At the perturbation theory (r2SCAN) level, antiperovskite Mg3AsN shows an ion-clamped dielectric constant passed to AMSET of 8.6.